* the reaction Ta(CH3)(NH2)Cl2* → Ta(CH3)(NH)Cl2* + H* on N-terminated ε-TaN(10-11): harmonic transition-state theory on rev-vdW-DF2 (remark: this method missed its lab check on barriers) log10 of the forward rate coefficient in s⁻¹ at 200 °C 3.8, log10 of the forward rate coefficient in s⁻¹ at 300 °C 5.4, log10 of the forward rate coefficient in s⁻¹ at 400 °C 6.5, log10 of the reverse rate constant in s⁻¹ at 300 °C, per site at unit coverages -6.5
* the aqueous equilibrium [MoO2(C2O4)(H2O)2] + C2H2O4 ⇌ [MoO2(C2HO4)2(H2O)2], ligand, in any protonation state: oxalate: ωB97M-V/SMD//B3LYP-D4 with 12 explicit outer waters (remark: not checked against measurements, and ωB97M-V/SMD's mean absolute error on binding constants is 1.8 log units; a species often fell apart among outer waters) log K value for the reaction at 25 °C -6.1, ΔG° of reaction at 25 °C 34.9 kJ mol⁻¹
* free-standing Janus MoSSe ML (2H) containing Cl at one Se site: r2SCAN+rVV10 (remark: such values missed their lab check) ε(+/0) − E_v 1.05 eV, E_c − ε(+/0) 0.62 eV, ε(+1/0) vs. vacuum -4.83 eV, ε(0/-) − E_v 1.89 eV, E_c − ε(0/-) -0.22 eV, ε(0/-1) vs. vacuum -3.99 eV
* alpha-Al₂O₃ (No. 167), Vac_O-Cl_O, charge +1, atom: O with 3 Al at 1.80 to 1.90 Å, 2.7 Å from the defect: r2SCAN ΔSCF (remark: such values missed their lab check) O 1s core-level shift relative to the perfect crystal -0.35 eV, initial-state component of the oxygen 1s XPS chemical shift, referenced to the defect-free host -0.28 eV, final-state term of the O 1s CLS (referenced to the defect-free bulk) -0.07 eV
* gaseous ethylbenzene (PhEt), C atom (bonded to 2 H and 2 C), gas phase, single molecule: r2SCAN ΔSCF on r2SCAN+rVV10 geometries C 1s CEBE (vs. vacuum, calibrated to one measured line) 290.60 eV, carbon 1s core-electron binding energy shift (ΔCEBE) from C bonded to 4 H in gaseous CH₄ -0.24 eV, C 1s binding-energy shift excluding final-state relaxation, relative to C coordinated to 4 H in gaseous CH₄ 0.67 eV, C 1s final-state shift (screening part only) vs. C bonded to 4 H in CH₄(g) -0.91 eV
* formation of Al(CH₃CH(CH₂)CH₃)3F* and RhF₅* from Al(CH₃CH(CH₂)CH₃)3* and RhF₆* on the Al/Rh termination of RhAl(110): harmonic transition-state theory on rev-vdW-DF2 (remark: this method missed its lab check on barriers; no saddle, as the path falls straight to the products; further bonds break past the saddle) log10 of the reverse rate constant in s⁻¹ at 300 °C, per site at unit coverages -21.5
* second transition state in the aqueous cleavage of the Si-O bond of Si(NH2)3-OSiH3 (a cluster model of silicon oxynitride) by HF2⁻, 3 further explicit waters, etchant at 1 mol/L, associative path; at this point: 2 H transfers: B3LYP-D4/C-PCM distance between the central Si and the leaving O 1.762 Å, imag. freq. (abs. value) 942 cm-1
* Mo (No. 229), vanadium substitutional: RPBE (remark: the same calculation in PBEsol missed its lab check) defect relaxation volume -2.3 Å^3, dE_f/dε for biaxial strain in the (110) plane, tension positive 40 meV/%, dE_f/dε (uniaxial stress ∥ [100], tensile ε > 0) 18 meV/%
* monoclinic HfO₂, Nᵢ-Hᵢ, charge +1, spin 1/2, about C1 symmetry, nucleus: Hf with 7 O at 2.07 to 2.29 Å and 1 N at 2.69 Å, 2.69 Å from the atom with the most spin: DD-PBE0 on HSE06 geometries (remark: this charge is never the stable one; the isotropic part lacks core polarization) isotropic component of the ¹⁷⁷Hf hyperfine tensor -6.09 MHz, b(¹⁷⁷Hf) in A∥ = a + 2b 0.28 MHz
* otherwise H-terminated Si(110), band of the Ge-Si stretch of SiH3 bonded to Ge (2 modes per cell) at the reacting site after the step Si2H6(g) → SiH3* + SiH3* (at two bonded surface atoms (bare Ge and bare Ge)), 1.3 nm² surface cell: r2SCAN+rVV10 (remark: the product may have lower forms) intensity-weighted ⟨ν̃_harm⟩ 337 cm-1, harmonic frequency with H replaced by D 325 cm-1
* clean (110) surface of tungsten, reaction Ru(tmm)(CO)3 → Ru(tmm)(CO)3* (between the inhibitors; Ru(tmm)(CO)3 = tricarbonyl(trimethylenemethane)ruthenium) at a full inhibitor layer of butanal (bound by butanal → C4H7O* + ½ H2; 4.0 per nm²), less one molecule per cell,, surface cell area 1.48 nm², p = 10 Pa: transition-state theory on rev-vdW-DF2//r2SCAN+rVV10 (remark: not checked against measurements; from a constrained structure, not a true saddle; the inhibitors move aside, over an unknown barrier; the top may be a constrained point on the way into the layer; with estimated vibrations) log k (base 10, k in s⁻¹) for the surface reaction from the adsorbed state at 250 °C 0.7
* an adlayer of atomic P on Si-terminated hexagonal MoSi2(10-11), 1.07 nm² cell: rev-vdW-DF2 (remark: not checked against measurements; the surface itself rearranges; at best metastable in rev-vdW-DF2; lies above a mixture of thinner and denser layers in rev-vdW-DF2) average formation energy per adsorbate with respect to PH₃ and H₂ gases, 15.9 adsorbates/nm² -0.33 eV
* adsorbed atomic Hf on the Hf/Si-terminated surface of (001)-oriented C49 HfSi₂, ideal, unreconstructed surface: PBEsol + transition-state theory with r2SCAN vibrations (remark: the same calculation in r2SCAN missed its lab check on pure metals' adatoms; its lowest form is Hf on Si's site plus Si adatom; a lower path may exist; uses lower magnetic states in which it wasn't relaxed; this ideal face wouldn't be stable in equilibrium) decimal logarithm of the defect diffusivity in cm²/s for surface migration along [100] at 300 °C -14.0, lg(δD) for surface mass transport parallel to [100], δD in cm³/s, T = 100 °C, stoichiometric crystal -55.3, lg(δD) for surface mass transport parallel to [100], δD in cm³/s, T = 300 °C, stoichiometric crystal -39.2, lg(δD) for surface mass transport parallel to [100], δD in cm³/s, T = 400 °C, stoichiometric crystal -34.8
* bond scission in adsorbed HfNBr₂ yielding HfBr₂* + N* on the Hf/N termination of HfN(100): RPBE//rev-vdW-DF2 (remark: this method puts whole depositions too far uphill; the program warned about an electronic state) ΔE_rxn (species adsorbed separately) 2.43 eV
* a single Cu adatom on bare RuO2(110): r2SCAN+rVV10 (remark: this method missed its lab check on barriers; the slab's magnetism may be an artefact) adatom migration barrier for hopping in the most favourable direction 0.221 eV
* Al in place of Ga with additional F near the interface of amorphous SiO₂ atop amorphous InGaZnO₄ in model 2, d_int = 2.3 Å (in a-InGaZnO₄, from interface #1): HSE (remark: one site in one model; the passivant doesn't stay bonded at the defect) integrated spin density in charge state 0 1 Bohr magnetons, maximum Hirshfeld spin moment on a single atom (O), charge state 0 0.83 Bohr magnetons